{"compound": "C₁₂H₁₀Li₂N₄O₁₀", "space_group": "P2₁/m", "method": "r2SCAN+rVV10", "mean Bader basin volume V_Bader of Li [Å³]": 3.2, "mean Bader basin volume V_Bader of C [Å³]": 6.9, "mean Bader basin volume V_Bader of O [Å³]": 16.6, "mean Bader basin volume V_Bader of N [Å³]": 14.1, "mean Bader basin volume V_Bader of H [Å³]": 2.9}
{"compound": "RbGaMo₂O₈", "space_group": "P-3m1", "method": "r2SCAN", "Mo 4d PDOS per atom integrated over occupied states": 3.4, "occupied Mo 4d band center relative to the valence band maximum [eV]": -3.45, "O 2p PDOS per atom integrated over occupied states": 4.8, "occupied O 2p band center relative to the valence band maximum [eV]": -1.82}
{"compound": "Ta₄NbRu", "space_group": "P4/mmm", "method": "r2SCAN", "plasma energy [eV]": 5.99, "square root of the mean-square Fermi velocity [×10⁵ m/s]": 5.84, "product of resistivity and mean free path [×10⁻¹⁶ Ω m²]": 8.61, "minimum plasma energy ħω_p [eV]": 3.98, "largest principal value of ωp [eV]": 6.77, "resistivity × MFP along the best axis [×10⁻¹⁶ Ω m²]": 6.58}
{"compound": "SrCu₂ZnAl", "space_group": "Imm2", "method": "r2SCAN", "shortest Cu–Al bond length [Å]": 2.46, "shortest Cu–Zn bond length [Å]": 2.51, "shortest Sr–Cu bond length [Å]": 3.23}
{"compound": "LiCa4F10", "space_group": "C2/m", "method": "r2SCAN shifted to the HSE06 gap", "refractive index at 589 nm at 28° to the c axis": 1.45, "refractive index along the b axis at 589 nm": 1.46, "index of refraction at 22° to the a-axis for a wavelength of 589 nm": 1.65}
{"compound": "MgNiSi₂", "space_group": "Cmcm", "method": "r2SCAN", "spectral reflectance R(λ) at 450 nm [%]": 57, "spectral reflectance R(λ) at 550 nm [%]": 60, "spectral reflectance R(λ) at 633 nm [%]": 60, "spectral reflectance R(λ) at 650 nm [%]": 60}
{"compound": "Zr₃Co₄Ga₂", "space_group": "C2/m", "method": "r2SCAN", "remark": "metallic, and in good metals electrons carry most of the heat", "Pugh's ratio B/G": 3.03, "longitudinal speed of sound [km/s]": 4.85, "shear wave velocity [km/s]": 2.32, "average sound velocity [km/s]": 2.61, "characteristic Debye temperature Θ [K]": 311, "minimum lattice contribution to the thermal conductivity [W/mK]": 0.85}
{"compound": "Zn2Cr2O7", "space_group": "Cm", "method": "r2SCAN+U", "magnetic moment per atom [Bohr magnetons per atom]": 0.18}